Computed values

When Ga₂CuNi₃Hf₂ in P3m1 is calculated with GGA-PBEsol, the mean density of states in a window of roughly ±0.2 eV centred on EF is 0.459 states/eV per atom.
When Al₂Ga₂NAs₃ in P4̄m2 (+2.25% isotropic strain within the (001) plane) is calculated with r2SCAN meta-GGA, the mean atomic volume is 19.9 Å^3/atom.
We ran DFT-LDA on V₂NiMnO₇ in C2 (-4.5% strain along the [001] axis, no transverse cell relaxation) (remark: not the ground state) and found that its largest local magnetic moment (spin contribution) is 4.384 Bohr magnetons.
We ran GGA-PBEsol on RuZrSr₂O₆ in Fm3̄m and found that its mean atomic volume is 12.9 Å^3/atom.
When La3Ru2Ge3 in C2/m (-2% biaxial strain in the (010) plane) is calculated with r2SCAN+D3(BJ), the mean density of states in a window of roughly ±0.2 eV centred on EF is 0.494 states/eV per atom, the total energy per atom referenced to zero strain is 8.559 meV per atom and the average in-plane stress (tensile positive) is -3.046 GPa.
We ran GGA-PBEsol on InFeLa₃ in Pm3̄m and found that its cell parameter a is 5.181 Å, its D_calc is 7.015 g/cc and its mean nearest-neighbour (NN) spacing is 2.805 Å.
When Co₂GdGe₂ in I4/mmm (keeping the NpCo₂Ge₂ lattice) is calculated with HSE06 hybrid DFT (remark: doubtful: the cell isn't fully relaxed), the mean density of states in a window of roughly ±0.2 eV centred on EF is 0.225 states/eV per atom, the electron spin polarization in an energy window around EF is 6.53 % and the largest local magnetic moment (spin contribution) is 7.189 Bohr magnetons.
When MgSn₂Pb₂Se₅ in R3m is calculated with r2SCAN meta-GGA, the formation enthalpy is -0.69 eV per atom.
We ran PET-OMat-S (machine-learned potential) on Ir₂FeZn in Fm3̄m and found that its formation enthalpy is -0.11 eV per atom.
We ran HSEsol on InAg₂Gd₂ in P4/mbm and found that its theoretical bandgap is 0.00 eV.
We ran r2SCAN meta-GGA on ZnPd₂Y in Pmma and found that its cell parameter a is 5.449 Å, its lattice parameter b is 4.347 Å, its unit-cell edge length c is 6.357 Å, its D_calc is 8.097 g/cc, its mean nearest-neighbour (NN) spacing is 2.616 Å and its closest interatomic contact involving palladium is 2.479 Å.
We ran DFT-LDA on GeH₃BCl₅AsSi in P2₁/m (at 1 gigapascals) and found that its theoretical minimum direct energy gap is 2.484 eV.
When Al₃Co₄Nb₂ in P3̄m1 is calculated with r2SCAN meta-GGA, the D_calc is 6.904 g/cc, the mean nearest-neighbour (NN) spacing is 2.511 Å, the cell parameter a is 4.221 Å, the unit-cell edge length c is 7.831 Å and the average Nb-site bond length (14 nearest neighbors) is 2.764 Å.
When SnZnV₄C₂ in P6̄m2 is calculated with BEEF-vdW, the mean density of states in a window of roughly ±0.2 eV centred on EF is 0.699 states/eV per atom.
When CsNaZnS2 in C2/c is calculated with r2SCAN0, the theoretical minimum direct energy gap is 4.542 eV.
When C₇H₅P in Pc (+1% strain along the [010] axis, no transverse cell relaxation) is calculated with rVV10, the total energy per atom referenced to zero strain is 0.053 meV per atom and the tension-positive uniaxial stress is 0.096 GPa.
We ran PET-OMat-S (machine-learned potential) on ScRuAl5 in P4/mmm and found that its Voigt–Reuss–Hill shear modulus is 60.31 GPa, its isotropic Young's modulus in the Voigt–Reuss–Hill (VRH) scheme is 150.4 GPa, its c11 is 183.9 GPa, its c12 is 37.32 GPa, its c13 is 73.35 GPa and its c33 is 154.3 GPa.
We ran GGA-PBEsol on ErZrCo2 in P4/mmm and found that its mean atomic volume is 16.4 Å^3/atom.
When RhSrBaH₅ in Imm2 (+2.4% strain along the [100] axis, no transverse cell relaxation) is calculated with vdW-DF-cx, the total energy per atom referenced to zero strain is 1.714 meV per atom and the tension-positive uniaxial stress is 1.541 GPa.
When NbCu6Al5 in Cmmm is calculated with r2SCAN+rVV10+SOC, the mean atomic volume is 13.3 Å^3/atom.
When YPd2Al3 in P6/mmm (on the lattice of UPd2Al3) is calculated with GGA-PBEsol, the bulk modulus B is 128 GPa.
When PbCuLa in P6₃mc is calculated with PET-OMAD-S (machine-learned potential), the mean atomic volume is 24.4 Å^3/atom.
We ran GGA-PBEsol on NpN in Fm3̄m and found that its bulk modulus B is 201 GPa.
We ran PET-MAD-S 1.6 (machine-learned potential) on ScHfIn in P4/nmm and found that its mean atomic volume is 23.6 Å^3/atom.